First-principles data

TcVSi4 (space group Cmmm), (1 0 0) slab / DFT (r2SCAN) / work function 4.18 eV